Formula, Symmetry, Theory, Lattice thermal conductivity along a at 300 K by the Boltzmann equation in r2SCAN [W/(m K)], Lattice thermal conductivity along b at 300 K by the Boltzmann equation in r2SCAN [W/(m K)], Lattice thermal conductivity along c at 300 K by the Boltzmann equation in r2SCAN [W/(m K)], Free path beyond which half of the heat is carried at 300 K by the Boltzmann equation in r2SCAN [nm], Mean lattice thermal conductivity with one isotope of each element at 300 K by the Boltzmann equation in r2SCAN [W/(m K)], Share of the heat-carrying phonons' scattering that is by four-phonon collisions at 300 K by the Boltzmann equation in r2SCAN [%]
Sc2OSe2, C2/m, r2SCAN, 5.95, 10.74, 4.29, 35.1, 7.29, 7.4
La(CN2)F, Cmcm, r2SCAN, 3.01, 2.73, 3.21, 13.0, 2.99, 10.9
CuAl3As2Se2, P-4m2, r2SCAN, 12.36, 12.36, 5.91, 91.3, 10.36, 15.8
Cu2Ga2TeS3, C2, r2SCAN, 8.53, 6.93, 8.18, 188.8, 7.98, 11.4